Computed values

[B2GP-PLYP-D3(BJ)//ωB97X-D3(BJ)] gas-phase DEA reaction NbF2Cl + e⁻ → NbFCl + F⁻ (remark: not checked against measurements): thermodynamic threshold (T = 0 K) = 2.51 eV
[CCSD(T)//ωB97X-D3(BJ)] electron-impact fragmentation of AlH2(NCO) gas into the cation AlH(NCO)⁺ and the atomic anion H⁻ (remark: not checked against measurements): thermodynamic threshold (T = 0 K) = 10.17 eV